First-principles data

- SnIrTe (space group P2₁/c, #14), -3% biaxial strain parallel to (001): PET-OMat-S (machine-learned potential) cell volume per atom 22.3 Å3/atom
- ordered Ge₀.₅Si₂.₅C (space group Amm2, #38): DFT-HSE06 heat of formation 0.34 eV/atom